DFT results

SiH3N(CH3)2(ads) → SiH2N(CH3)2(ads) + H(ads) on TiSi(210) (Si termination, b < c < a setting) by r2SCAN+rVV10//rev-vdW-DF2 (remark: not checked against measurements) => reaction energy with each species adsorbed separately -0.27 eV
interstitial Cu in amorphous La2Hf2O7, q = +2, ensemble mean over amorphous models, lowest-energy site in each by DFT (r2SCAN) (remark: a learned potential made the glass) => Bader charge on the Cu atom 1.08 e, N↑ − N↓ 1 μ_B
InGaZnO4 (amorphous, quench rate = 270 K/ps), O atom (bonded to 4 In; 3.51 Å from the defect) at an O vacancy (charge 0; the missing O was bonded to 3 In and 1 Ga; nearest metals In at 1.5 Å, In at 2.1 Å, In at 2.4 Å, Ga at 2.8 Å and In at 3.7 Å) by HSE06 on r2SCAN geometries (remark: such values missed their lab check; a learned potential made the glass) => ¹⁷O quadrupolar coupling constant C_Q -2.26 MHz
B-O bond-breaking reaction in wet etching of borosilicate glass (modeled as a B(OH)F-OSi(OH)3 cluster) by aqueous OH⁻, 3 additional explicit waters, etchant concentration 1 mol/L, associative mechanism, alternative to the lowest-energy path located by ωB97M-V/C-PCM//B3LYP-D4 (remark: this method missed its lab check) => effective activation Gibbs energy at 25 °C (maximum rise above the lowest preceding minimum, reactants included) 78.8 kJ/mol
interstitial O in amorphous In-Zn oxide (In:Zn = 5:1), at a site where it rests at charge 0 as a peroxide ion, with O bonded to Zn at 2.05 Å, In at 2.30 Å, In at 2.37 Å, and O bonded to In at 2.12 Å, In at 2.23 Å, In at 2.39 Å, Fermi level at the conduction band minimum, against ½O2 by DFT (r2SCAN) (remark: a learned potential made the glass; not checked against measurements, and a related check on crystals missed; a single hole may be bound too weakly; one site in one model; includes a lasting rearrangement of the glass) => E_f (q = -1) 0.18 eV
GaAs(110), with one OH on each top Ga and one H on each top As, etch step *Ga + *OH + HF(g) + H2O(g) → *Ga-F + H2O(g) + H2O(g) (HF turning OH into H2O, with H2O as the proton's relay), surface unit cell of 1.35 nm² by r2SCAN+rVV10 (remark: the surface is metastable, as it has a lower form) => Ga-F separation at the saddle point (bond formed in the reaction) 2.32 Å, O-H distance at the transition state (a bond that the reaction forms, shorter of two) 1.32 Å, O-H distance at the transition state (a bond that the reaction forms, longer of two) 1.77 Å, fluorine-hydrogen distance in the transition-state geometry, for the bond that breaks 1.06 Å, oxygen-hydrogen distance in the transition-state geometry, for the bond that breaks 0.98 Å, oxygen-gallium distance in the transition-state geometry, for the bond that breaks 1.84 Å
c-Si, substitutional Tl impurity (TlSi), charge 0, spin 1/2, about C3v symmetry, nucleus: Tl with 4 Si at 2.52 to 2.64 Å, part of the defect, 2.64 Å from the atom with the most spin by DD-PBE0 on HSE06 geometries (remark: probably depends on the cell's size; the isotropic part lacks core polarization) => isotropic ²⁰⁵Tl hyperfine coupling a -809 MHz, axial ²⁰⁵Tl hyperfine coupling b (A∥ = a + 2b) 314 MHz
amorphous In-Ga-Zn-O (In:Ga:Zn = 2:1:1), In atom (bonded to 6 O; 2.78 Å from the defect) at interstitial H (charge -1; as a hydroxyl; nearest metals In at 2.8 Å, In at 2.8 Å, In at 2.9 Å, In at 3.0 Å and In at 3.1 Å) by DFT (r2SCAN) (remark: such values missed their lab check, which had only other elements; a learned potential made the glass; it may ionize in a larger cell; metals trap two of the electrons, and in HSE06 such forms are almost never as stable as charge +1; includes a lasting rearrangement of the glass) => ¹¹⁵In C_Q -303 MHz, ηQ 0.61
dissociative electron attachment to gas-phase C5F12 yielding CF3CFCF2CF2CF3⁻ + F, parent molecule: perfluoropentane by ωB97M-V//ωB97X-D3(BJ) (remark: not checked against measurements) => 0 K thermochemical limit for the reaction 2.12 eV
clean Si(001)-(2×1) surface, reaction Si3H8(g) → SiH(SiH3)2* + H* (dissociative adsorption) at neighbouring atoms of two dimers in one row (bare Ge and bare Ge), surface cell area 2.36 nm² by r2SCAN+rVV10 (remark: not checked against measurements) => pre-reaction adsorption energy, negative when bound -0.71 eV
one H substituting for O in amorphous In-Ga-Zn oxide (In:Ga:Zn = 4:1:1), averaged over sites by DD-PBE0 + transition-state theory with r2SCAN prefactors (remark: a learned potential made the glass; not checked against measurements; in r2SCAN it would probably ionise first at some sites) => log10 of the hop rate (s⁻¹) for the lowest-barrier jump of metal-bound H to form a hydroxyl, charge state +1, 100 °C -2.3, log10 of the hop rate (s⁻¹) for the lowest-barrier jump of metal-bound H to form a hydroxyl, charge state +1, 250 °C 2.0, log10 of the hop rate (s⁻¹) for the lowest-barrier jump of metal-bound H to form a hydroxyl, charge state +1, 400 °C 4.5
o-HfO2 [Pca21], vacancy on the O sublattice neighboring C incorporated on the O sublattice (VO–CO), charge -1, spin 1/2, on the O site with 3 Hf at a mean 2.10 Å and the O site with 4 Hf at a mean 2.18 Å, about C1 symmetry, nucleus: Hf with 6 O at 2.09 to 2.29 Å and 1 C at 2.13 Å, 6.33 Å from the atom with the most spin by PBEsol on HSE06 geometries (remark: this charge is never the stable one; the electron may be partly the host's own) => site spin magnetisation (Voronoi-cell integration) 0.020 electrons
SiCl2I* → SiCl2* + I* on C49 TiSi2(021) (Si-terminated, a < c < b setting) by RPBE//rev-vdW-DF2 (remark: the surface itself rearranges; a bond is so stretched that an adsorbate may be little more than its pieces) => Ea from the adsorbed reactant 0.13 eV
Nb [Im-3m], free-standing 1.17 nm thick (110) film, 5 atomic layers, 300 K, current along [1-1-1] by PBEsol + non-self-consistent spin-orbit coupling on rescaled r2SCAN geometries (remark: not checked against measurements) => G_ball/W (ΔEF = -0.2 eV) 23.4 G₀/nm, G_ball/W (ΔEF = -0.1 eV) 22.6 G₀/nm, G_ball/W (ΔEF = +0.1 eV) 19.3 G₀/nm, G_ball/W (ΔEF = +0.2 eV) 18.7 G₀/nm
gas-phase reaction Si2Cl6 + HF → Si(SiCl3)FCl2 + HCl by ωB97M-V//PBE0-D3(BJ) => ΔH_298K for the reaction -42.7 kJ/mol, ΔG_rxn at 298 K and 1 bar -48 kJ/mol, ΔG_rxn at 500 K and 1 bar -52 kJ/mol, ΔG_rxn at 700 K and 1 bar -56 kJ/mol
gaseous ZrCl2Br⁻, singlet, anion of: bromodichlorozirconium by ωB97X-D3(BJ) (remark: a ground state's spin is unsure) => harmonic vibrational frequency of mode 1 of 6 (ascending order) 38 1/cm, harmonic vibrational frequency of mode 2 of 6 (ascending order) 67 1/cm, harmonic vibrational frequency of mode 3 of 6 (ascending order) 75 1/cm, harmonic vibrational frequency of mode 4 of 6 (ascending order) 223 1/cm, harmonic vibrational frequency of mode 5 of 6 (ascending order) 335 1/cm, harmonic vibrational frequency of mode 6 of 6 (ascending order) 346 1/cm
Mo(110)-(2×1)-O (θ = 1/2, 3-fold hollow sites), surface Mo atom (bonded to O and 10 Mo, and to O of the adsorbate; 1.1 Å below the adsorbate-free surface's top heavy atom) beside intact adsorbed BuOH, adsorbed at a surface density of 0.89 × 10¹⁴ per cm² by PBEsol ΔSCF on r2SCAN+rVV10 geometries (remark: its lab check passed, but had no case like this) => Fermi-referenced Mo 3d5/2 XPS binding energy calibrated to a single measured peak 228.15 eV, Mo 3d5/2 CLS relative to the substrate component 0.25 eV
gas-phase reaction MoO2HF → MoO2 + HF by PBE0-D3(BJ) (remark: not checked against measurements) => ΔH_298K for the reaction 297.3 kJ/mol, ΔrS(298 K, 1 bar) 147 J/(mol K)
TaN [P-6m2], WC-type, (0001)[1-100] shear under a constant hydrostatic pressure of 8 GPa, other stress components relaxed, stress and strain relative to the hydrostatic state by DFT (r2SCAN) => true shear stress τ at γ = 17.5% 31.4 GPa, true shear stress τ at γ = 19.2% 30.5 GPa, true shear stress τ at γ = 21% 28.8 GPa
HF2⁻-mediated Ga–As bond scission in the GaAs model cluster Ga(OH)2(H2O)-AsH2 in water, 3 added explicit waters, c(etchant) = 1 mol/L, via initial addition of the new group to the metal by r2SCAN-D4/SMD//B3LYP-D4 (remark: this method missed its lab check; the metal has fewer neighbors than in many solids, so may react far more easily than its film; the metal may hold too few waters; ωB97M-V's barriers on metals are below measured ones) => Gibbs free energy of activation ΔG‡ at 25 °C for the greatest climb from the reactants or any previously reached minimum (whether or not on the path) 80.0 kJ/mol, lg(k/s⁻¹) per bond from Eyring theory at 25 °C and c(etchant) = 1 mol/L -1.2
C [Fd-3m], substitutional F impurity (FC) by hybrid DFT (HSE06) (remark: a charge may not be stable; a further charge may be stable) => most positive thermodynamically stable charge state 1 e, lowest thermodynamically stable charge state -1 e
wurtzite AlN with Y on 8.33% of the cation sites, stress-free, one quasi-random Al44Y4N48 cell, lowest unconstrained path found for polarization reversal in 48 formula units by HSE06 on r2SCAN+rVV10 geometries (remark: not checked against measurements) => ferroelectric switching barrier 71.4 meV per formula unit
hydroxylated α-cristobalite SiO2(101) (single silanols, 4.9 OH/nm²), B atom (in B2H5; bonded to 3 H and B, and to O of the surface) of the adsorbed product of the step O-H* + B2H6 → O-B2H5* + H2, adsorbed at a surface density of 0.61 × 10¹⁴ per cm² by r2SCAN ΔSCF on r2SCAN+rVV10 geometries (remark: not checked against measurements; the product may have lower forms) => B 1s XPS chemical shift referenced to the B atom bonded to B and 4 H in the free B2H6 molecule 0.84 eV, B 1s chemical shift in the initial-state approximation, referenced to boron bonded to 4 H and one B in the free B2H6 molecule 1.65 eV, B 1s BE shift due to final-state effects (ref. B bound to 4 H and B in B2H6 vapour) -0.81 eV
adsorbed Cl atom on Ru(0001) by r2SCAN+rVV10//rev-vdW-DF2 (remark: the same calculation in rev-vdW-DF2 missed its lab check) => surface binding energy of the adsorbate, Eb (negative if bound) -4.20 eV, formation energy w.r.t. HCl(g) + H2(g) -1.93 eV
superlattice of alternating rutile TiO2 and ZrO2 layers in the (110) orientation, 1/3 periodicity in cation planes, stress-free cell, space group Pm, ideal rutile frame with a ≤ b by DFT (LDA) (remark: not checked against measurements; the cell is polar, so this may be a frozen ferroelectric's response; undoped rutile TiO2 comes out much too soft) => P_ion (formal charges) 9.0 μC cm⁻²
an isolated pair of neutral B and S atoms, lowest electronic state found, the interaction energy over the bare nuclei's repulsion by scalar-relativistic r2SCAN (remark: not checked against measurements) => interatomic screening function at 0.3 Å separation 0.229, interatomic screening function at 0.35 Å separation 0.187, interatomic screening function at 0.4 Å separation 0.152, interatomic screening function at 0.45 Å separation 0.125, interatomic screening function at 0.5 Å separation 0.103, interatomic screening function at 0.6 Å separation 0.0739
gas-phase ion-pair formation e⁻ + TaCl5(NMe3) → TaCl4(NMe3)⁺ + Cl⁻ + e⁻ by r2SCAN-D4//ωB97X-D3(BJ) (remark: not checked against measurements) => 0 K thermochemical limit for the reaction 6.46 eV
intermediate (IM) on the aqueous-phase pathway for Sn–O bond breaking by HF in the Sn(OH)3-OSn(OH)3 cluster model of SnO2, 3 further explicit waters, etchant at 1 mol/L, a path on which the metal first binds the new group; at this point: with the bond whole and a new group other than water on the metal by ωB97M-V/SMD//B3LYP-D4 => Wiberg bond index of the Sn–O bond to the leaving group 0.38, intrinsic atomic orbital (IAO) charge on the Sn center 2.00 e, IAO atomic charge on the departing O atom -0.86 e, Sn-F Wiberg bond order (new bond) 0.46
oxygen interstitial (O_i) in a-In-Ga-Zn-O with In:Ga:Zn = 1:1:4, at a site where it rests at charge 0 as a peroxide ion, with O bonded to Zn at 1.94 Å, Zn at 1.94 Å, In at 2.54 Å, and O bonded to In at 2.12 Å, Zn at 2.21 Å by hybrid DFT (HSE06) (remark: a learned potential made the glass; not checked against measurements, and a related check on crystals missed; the RPA puts such levels lower in energy; one site in one model) => E_CBM - E(0/2-) 0.98 eV
bare (100) face of TiN vs. amorphous HfO2 with 6.7 OH per nm², initial uptake of MoO2Cl2 after the inhibitor pyridine (100 Pa; a layer with a one-molecule gap in each cell wherever it stays), p_precursor = 10 Pa by transition-state theory on r2SCAN+rVV10 (no better than guessing on published processes) (remark: this method missed its lab check on sticking probabilities; first steps on ideal surfaces, not a film's selectivity; one patch of a glass that a learned potential made; this approach missed its lab check on selectivity; uptake on TiN(100) is rough) => decimal log of the ratio of uptake rates on TiN(100) and on HfO2 at 250 °C 0.0
polar orthorhombic (Pca21) Hf0.5Zr0.5O2, (001) film at -3% biaxial strain, one quasi-random Hf16Zr16O64 cell, uniform polarization reversal with oxygen crossing the cation planes, through Pbcm by HSE06 on r2SCAN+rVV10 geometries (remark: not checked against measurements) => ferroelectric switching barrier 130.0 meV per formula unit
gaseous TaH2Cl⁻, quartet, anion of: chlorodihydridotantalum by ωB97X-D3(BJ) (remark: a ground state's spin is unsure) => Ta Hirshfeld charge -0.15 e, Hirshfeld charge per H atom -0.24 e, Cl Hirshfeld charge -0.37 e, spin population (Hirshfeld) of the tantalum atom 2.80, Hirshfeld spin density on each hydrogen atom 0.05, spin population (Hirshfeld) of the chlorine atom 0.09